DFT results

crystal, symmetry, case, functional, remark, result
Zr₃Fe, "C2/m, No. 12", -, DFT (r2SCAN), without LO-TO splitting, highest-frequency Γ mode without LO–TO splitting 208 cm-1
huntite-type LaFe₃(BO₃)₄, -, at a temperature of 600 K, r2SCAN+U, -, frequency below which phonons contribute 50% of κ_L 91 cm-1; frequency below which phonons contribute 90% of κ_L 257 cm-1